Simulation summary

Q: What does HSE give for TaV<sub>2</sub>N<sub>3</sub> [R32]?
A: The K<sub>0</sub> is 370 GPa.